Computed values

With r2SCAN molecular dynamics, we obtain for a recoiling N atom in disilicon dinitride oxide (Si$_2$N$_2$O) (200-atom sinoite supercell with a > b > c at 0 K, struck atom 3-fold coordinated by Si, momentum directed away from a bond partner and tilted approx. 3° from that bond, at 60° to the direction of a bonded atom and 14° to the c axis, initial line of flight passing 1.1 Å from the N atom 2.5 Å ahead) (remark: this method missed its lab check in oxides; from the kinematics of one head-on collision with a free atom) a lowest H ion impact energy that can deliver the threshold recoil for any residual damage of 59.9 eV, a lowest He ion impact energy that can deliver the threshold recoil for any residual damage of 21.7 eV, a lowest B ion impact energy that can deliver the threshold recoil for any residual damage of 15.3 eV, a lowest F ion impact energy that can deliver the threshold recoil for any residual damage of 15.4 eV, a lowest Ar ion impact energy that can deliver the threshold recoil for any residual damage of 19.5 eV and a lowest As ion impact energy that can deliver the threshold recoil for any residual damage of 28.3 eV.
Calculations on a recoiling P atom in InP (F-43m) (bonded to 4 In, 144-atom cell at 0 K, kicked along [-0.2 -1 -0.57], 29° from pointing at a bonded neighbour, on a line that passes 1.2 Å from the In atom 2.2 Å ahead) with r2SCAN molecular dynamics (remark: not checked against measurements; from the kinematics of one head-on collision with a free atom) yield a lowest H ion impact energy that can deliver the threshold recoil for any residual damage of 112 eV, a lowest He ion impact energy that can deliver the threshold recoil for any residual damage of 33.8 eV, a lowest B ion impact energy that can deliver the threshold recoil for any residual damage of 17.9 eV, a lowest F ion impact energy that can deliver the threshold recoil for any residual damage of 14.5 eV, a lowest Ar ion impact energy that can deliver the threshold recoil for any residual damage of 13.9 eV and a lowest As ion impact energy that can deliver the threshold recoil for any residual damage of 16.6 eV.
With r2SCAN molecular dynamics, we obtain for a recoiling As atom in ordered In$_{0.5}$Ga$_{0.5}$As (CuAu-ordered zinc blende, struck atom bonded to 2 Ga and 2 In, 144-atom supercell at 0 K, kick along [-1 0.25 0.08], 41° off the nearest bond, aimed 1.6 Å wide of the Ga atom 1.9 Å ahead) (remark: not checked against measurements; from the kinematics of one head-on collision with a free atom) a lowest H ion impact energy that can deliver the threshold recoil for any residual damage of 313 eV, a lowest He ion impact energy that can deliver the threshold recoil for any residual damage of 85.2 eV, a lowest B ion impact energy that can deliver the threshold recoil for any residual damage of 37.2 eV, a lowest F ion impact energy that can deliver the threshold recoil for any residual damage of 25.4 eV, a lowest Ar ion impact energy that can deliver the threshold recoil for any residual damage of 18.1 eV and a lowest As ion impact energy that can deliver the threshold recoil for any residual damage of 16.4 eV.